Computed values

compound; symmetry; case; theory; remark; result
SiF2I2 on Co/Si-terminated CoSi2(110); -; -; rev-vdW-DF2; -; "zero-point energy change on adsorption (ΔZPE) 0.01 eV; net QTAIM charge on the adsorbate 0.11 e; adsorption-induced work function shift Δφ for a surface area of 1.21 nm² per adsorbate -0.45 eV; maximum harmonic vibrational wavenumber of the adsorbate 918 cm-1"
germanium; No. 227; decohesion at a (111) layer of phosphorus atoms substituting for germanium, 1.79 P per nm² or 1 per 4 primitive cells of the plane, neutral cell, cut between atomic planes 2.46 Å apart; DFT-r2SCAN; "not checked against measurements; less certain, as the guest may lift the face's reconstruction"; "change in relaxed work of separation per P atom (bulk-to-surface segregation energy, negative if embrittling) -1.30 eV; relative change in relaxed cleavage energy compared with the pristine crystal -16.0 %; ideal work of separation to form two relaxed surfaces 1.956 J/m^2"
antiparallel bilayer of GaSe-type AlSe on PtSe2 midway between AbC AccA and AbC BaaB stacking; -; sites lettered from the bottom, anions in capitals, strained to a common lattice; optB86b-vdW; not checked against measurements; potential step (top vacuum minus bottom vacuum) 198.9 mV
clean Ir(111); -; "C atom (in C7H9Ru; bonded to 2 H and 2 C) of the adsorbed product of the step Ru(EtCp)2 → Ru(EtCp)* + EtCp*, coverage 0.98 per nm²"; r2SCAN ΔSCF on r2SCAN+rVV10 geometries; "not checked against measurements; the product may have lower forms"; "core-level C 1s binding-energy shift (relative to C bonded to 2 H and 2 C in gaseous Ru(EtCp)2, after adding the adsorbate-free surface's work function) -0.05 eV; initial-state part of the C 1s shift (relative to C bonded to 2 H and 2 C in gaseous Ru(EtCp)2, after adding the adsorbate-free surface's work function) 1.82 eV; final-state (screening) part of the C 1s shift (relative to C bonded to 2 H and 2 C in gaseous Ru(EtCp)2, after adding the adsorbate-free surface's work function) -1.87 eV"
perovskite BaZrO3 with 6 Sn for Zr in 8 formula units; -; one quasi-random cell, stress-free; HSE06 on r2SCAN+rVV10 geometries; not checked against measurements; total energy minus the combined energy of 0.25 BaZrO3 and 0.75 BaSnO3, each in the perovskite structure -48.3 meV per formula unit
the reaction SiH3CH3* → SiH2CH3* + H* on Si-terminated PtSi(011) (axes b < a < c) precovered with 5.1 F per nm²; -; 1.58 nm² cell; RPBE//rev-vdW-DF2; it binds differently on the clean surface; change in apparent activation energy relative to the clean surface, both measured from the gas phase 0.23 eV
amorphous In-Ga-Zn oxide (In:Ga:Zn = 3:1:2); -; hydroxyl's O at interstitial H (charge +1); r2SCAN with a full core hole; "such values missed their lab check; a learned potential made the glass; some sites aren't minima in HSE06; some sites include a lasting rearrangement of the glass"; "centroid of the O K-edge X-ray absorption spectrum from 528 to 548 eV, broadened by 1 eV, aligned to the experimental peak of ZnO and averaged over the 9 O sites coordinated by 2 In and 1 Zn 539.34 eV; 6-site mean of the normalised first moment M_1/M_0 of the O K-edge XAS for absorbers bonded to 3 In (528–548 eV integration window, 1 eV broadening, calibrated against the measured ZnO peak) 539.11 eV; average defect-induced shift in the oxygen K-edge absorption onset over 29 sites, each referenced to the same atom without the defect 1.95 eV; displacement of the oxygen K-edge absorption threshold energy from the same atom's defect-free value, minimum over 29 sites 0.89 eV; change in onset energy of an atom's O K-edge absorption on introducing the defect, highest of 29 sites 3.00 eV; site-to-site variation in the shift of the oxygen K-edge onset (1σ, 29 sites) 0.42 eV"
hafnium disilicide; No. 63; freestanding 0.82-nm-diameter nanowire oriented along the [100] direction, 12 atoms per repeat, as Hf4Si8, 300 K, current along the wire; PBEsol + non-self-consistent spin-orbit coupling on rescaled r2SCAN geometries; "not checked against measurements; partly reconstructed from the ideal cut"; "conductance in the ballistic limit (Fermi energy shifted by -0.2 eV) 3.45 G₀; conductance in the ballistic limit (Fermi energy shifted by -0.1 eV) 3.03 G₀; conductance in the ballistic limit (Fermi energy shifted by +0.1 eV) 3.02 G₀; conductance in the ballistic limit (Fermi energy shifted by +0.2 eV) 2.97 G₀"
m-hafnium oxide; -; F–Lu complex (F_i–Lu_Hf), charge -2; DFT-r2SCAN; such values missed their lab check; "O 1s initial-state CLS (binding-energy scale, perfect-crystal reference) of one atom at a distance of 1.9 Å from the defect centre -1.08 eV; O 1s initial-state CLS (binding-energy scale, perfect-crystal reference) of one atom at a distance of 2.0 Å from the defect centre -0.87 eV; O 1s initial-state CLS (binding-energy scale, perfect-crystal reference) of one atom at a distance of 2.5 Å from the defect centre -0.55 eV; O 1s initial-state CLS (binding-energy scale, perfect-crystal reference) of one atom at a distance of 2.7 Å from the defect centre -0.62 eV; oxygen 1s initial-state chemical shift in binding energy, referenced to the perfect lattice and averaged over the 2 atoms in the lower-valued of 2 distinct sets lying 3.0 Å from the centre of the defect -0.59 eV; O 1s BE(defective) − BE(pristine), initial state only, single atom, higher-valued of 2 kinds of site at 3.0 Å from the defect centre -0.30 eV"
a-InZnO (In:Zn = 5:1); -; "In atom (bonded to 5 O; 3.44 Å from the defect) at an O vacancy holding one H (charge -1; as H on metal; the missing O was bonded to 3 In; nearest metals In at 1.8 Å, In at 2.1 Å, In at 2.4 Å, In at 3.4 Å and In at 3.6 Å)"; HSE06 on r2SCAN geometries; "such values missed their lab check, which had only other elements; a learned potential made the glass; it may ionize in a larger cell; metals trap two of the electrons, and in HSE06 such forms are almost never as stable as charge +1"; ¹¹⁵In quadrupolar coupling constant C_Q -414 MHz
near-interface V_O–N defect in the Al2O3/Al0.25Ga0.75N(0001) stack; -; 0.8 Å into the amorphous Al2O3 from interface 1, the Ga face, (0001), of Al0.25Ga0.75N against Al2O3; DFT-HSE06; "one site in one model; this method missed its lab check"; a_iso (14N, atom with the most spin, q = 0) 23.5 MHz
reaction Ni(EtCp)2* + H* → Ni(EtCp)* + EtCpH* on Al-terminated NiAl(100); -; EtCpH: 1-ethylcyclopentadiene; r2SCAN+rVV10//rev-vdW-DF2; "the same calculation in rev-vdW-DF2 missed its lab check; the path may rise further; only an estimate, as no saddle converged"; transition-state energy relative to the separately adsorbed reactants 1.01 eV